## triclinic MnCa₂N₃ (space group #2), at 600 K
r²SCAN results
cubic forces at classical thermal displacements percent of harmonic: 21
four phonon percent of heat carrying phonons scattering: 18
tunnelling percent of conductivity: 25

## tetragonal RuGaSbO₆ (space group #102), at 300 K
r²SCAN results
cubic forces at classical thermal displacements percent of harmonic: 12
four phonon percent of heat carrying phonons scattering: 3
tunnelling percent of conductivity: 1

## orthorhombic TaAg₃Se₂S₂ (space group #35), at 300 K
r²SCAN+rVV10 results
cubic forces at classical thermal displacements percent of harmonic: 21
four phonon percent of heat carrying phonons scattering: 38
tunnelling percent of conductivity: 5

## orthorhombic CdCaSrP₂ (space group #36), at 300 K
r²SCAN+rVV10 results
cubic forces at classical thermal displacements percent of harmonic: 18
four phonon percent of heat carrying phonons scattering: 8
tunnelling percent of conductivity: 5